First-principles data

Task: estimate the HSE06 result for a neutral Ni vacancy (site 1 of 2) in Mg5CuNi2O8 [P4/mmm] (32-atom cell).
Answer: net spin moment of the cell 3.801 μB and largest spin moment on one atom 1.715 μB

Q: What does r2SCAN+SOC give for a (110) slab of MgHfPtPd [F-43m] (t_film = 9.1 Å) (remark: doubtful: it includes the strain energy of another functional's geometry)?
A: The surface energy is 1.50 J/m².

Q: What does mBEEF give for I substituting for S in V5S4 [I4/m] (1 in 12) (remark: doubtful: it includes the strain energy of another functional's geometry)?
A: The substitution energy is 3.25 eV.

Q: What does r2SCAN give for the neutral As vacancy (site 3 of 3) in In8PAs3Sb4 [Pm] (periodic cell with 32 atoms)?
A: The mean outward shift of the defect site's first shell of neighbours is -0.263 Å and the largest shift of a host atom is 0.974 Å.